Simulation summary

slab model of the orthorhombic Pbcn ZrO2 (001) surface (free-standing, 5 cation layers), indexed on a 5.0 × 5.6 × 5.2 Å cell, bare; one-shot HSE06 on r2SCAN+rVV10 orbitals and geometries (remark: not checked against measurements; the Pbcn crystal isn't quite a minimum); surface energy (mean of both faces) 1.64 J/m²; energy relative to the bulk monoclinic (P21/c) phase 685.8 meV per cation
slab model of the monoclinic Hf0.5Zr0.5O2 (-111) surface (P21/c, free-standing, 5 cation layers), Hf and Zr in alternate planes, at -3% biaxial strain, bare; r2SCAN on r2SCAN+rVV10 geometries (remark: not checked against measurements); surface energy (mean of both faces, relative to the equally strained crystal) 1.08 J/m²; energy relative to the bulk monoclinic (P21/c) phase without strain 385.3 meV per cation; energy of the equally strained crystal that it was cut from relative to the bulk monoclinic (P21/c) phase without strain 106.8 meV per cation; magnitude of the difference between its faces' vacuum levels 0.08 eV
free-standing (100) slab of polar orthorhombic (Pca21) HfO2 with 8 cation layers, polar axis c, with 2 × (O replaced by 2 F) on each face per 25 Å² cell; r2SCAN+rVV10 (remark: not checked against measurements); surface energy (mean of both faces, relative to the crystal and free HF and H2O at 0 K) -1.08 J/m²; energy relative to the bulk monoclinic (P21/c) phase and free HF and H2O at 0 K -168.2 meV per cation; energy of the crystal that it was cut from relative to the bulk monoclinic (P21/c) phase 44.8 meV per cation; energy change from the bare film (per O replaced by 2 F, taking up HF and giving off H2O, negative if favorable) -2.424 eV; magnitude of the difference between its faces' vacuum levels 0.00 eV; change in ionisation energy from the bare film (from the bulk band edge, mean of both faces) 1.42 eV
a free-standing (100) film of 8 cation layers cut from rock salt (Fm-3m) GaN, bare; r2SCAN on r2SCAN+rVV10 geometries (remark: not checked against measurements); surface energy (mean of both faces) 1.09 J/m²; energy relative to the bulk wurtzite (P63mc) phase 1081.1 meV per cation; energy of the crystal that it was cut from relative to the bulk wurtzite (P63mc) phase 929.5 meV per cation; magnitude of the difference between its faces' vacuum levels 0.00 eV
isolated slab of 6 cation layers cleaved from bulk brookite TiO2 parallel to (100), indexed on a 9.2 × 5.4 × 5.1 Å cell, with 4 H2O taken up on each face per 28 Å² cell; LDA on r2SCAN+rVV10 geometries (remark: the same calculation in r2SCAN+rVV10 missed its lab check); surface energy (mean of both faces, relative to the crystal and free H2O at 0 K) -1.77 J/m²; energy change from the bare film (per H2O taken up, negative if favorable) -1.297 eV
(100)-oriented freestanding β-Ga2O3 (C2/m) film 6 cation layers thick, indexed on a 12.2 × 3.0 × 5.8 Å cell, 2×1 cell, with 1 × (O replaced by 2 F) on each face per 35 Å² cell; LDA on r2SCAN+rVV10 geometries (remark: not checked against measurements); surface energy (mean of both faces, relative to the crystal and free HF and H2O at 0 K) 0.52 J/m²; energy relative to the bulk β (C2/m) phase and free HF and H2O at 0 K 95.1 meV per cation; energy change from the bare film (per O replaced by 2 F, taking up HF and giving off H2O, negative if favorable) -0.567 eV; magnitude of the difference between its faces' vacuum levels 0.00 eV
Al3Ti (112) surface (I4/mmm), axes: 3.8 × 3.8 × 8.6 Å; optB88-vdW//rev-vdW-DF2 (remark: not checked against measurements); surface energy 1.56 J/m²
NbAl3 (101) surface (I4/mmm), outer planes as cut: Nb/Al/Al/Al at depths of 0.0/0.9/1.8/2.6 Å, axes: 3.8 × 3.8 × 8.6 Å; optB88-vdW//rev-vdW-DF2 (remark: not checked against measurements); surface energy (at mid-range chemical potentials) 3.23 J/m²
CoSi2 (375) surface, fluorite structure, unreconstructed, terrace ending in a whole Si-Co-Si layer, vicinal to (111), second lowest-energy edge termination in PBEsol at midway chemical potentials, whose least coordinated atom is Si with 5 neighbours, stoichiometric; LDA on rescaled PBEsol geometries (remark: not checked against measurements); surface energy 2.22 J/m²
MoSi2 (112) surface (I4/mmm), outer planes as cut: Mo/Si/Si/Mo at depths of 0.0/0.6/1.3/2.0 Å, axes: 3.2 × 3.2 × 7.9 Å; rev-vdW-DF2 (remark: not checked against measurements); surface energy (at mid-range chemical potentials) 3.26 J/m²; surface energy (Si-poor limit) 3.06 J/m²; surface energy (Si-rich limit) 3.47 J/m²
free-standing (0001) film of 8 cation layers cut from layered hexagonal (P63/mmc) ZnO, indexed on a 3.4 × 3.4 × 4.4 Å cell, bare; r2SCAN+rVV10 (remark: not checked against measurements); surface energy (mean of both faces) 0.74 J/m²; energy relative to the bulk wurtzite (P63mc) phase 223.2 meV per cation; energy of the crystal that it was cut from relative to the bulk wurtzite (P63mc) phase 106.9 meV per cation; magnitude of the difference between its faces' vacuum levels 0.01 eV
NbSi2 (P6422), (11-21) surface, outer planes as cut: NbSi2/Si/NbSi/Si at depths of 0.0/0.3/0.4/1.8 Å; optB88-vdW//rev-vdW-DF2 (remark: not checked against measurements); surface energy 2.50 J/m²